{"compound": "reaction RuO(dmbd)* → Ru(dmbd)* + O* on Ru(10-15)", "system": "dmbd: 2,3-dimethylbutadiene", "method": "rev-vdW-DF2", "remark": "this method puts whole depositions too far uphill", "ΔE of reaction with adsorbates at infinite separation [eV]": -0.42}
{"compound": "amorphous SiO_x network with stoichiometry x = 1.75 (represented by Si40O70)", "system": "reaction Si-Si + H2O → Si-OH + H-Si of one molecule with one Si-Si bond, mean of representative bonds, n = 3", "method": "r2SCAN on r2SCAN+rVV10 geometries", "remark": "the same calculation in r2SCAN+rVV10 missed its lab check on reaction energies; the glass is a bond-switching model; many such bonds gave no path", "product-state energy with the free molecule plus empty glass as the zero of energy (negative = more stable) [eV]": -0.17}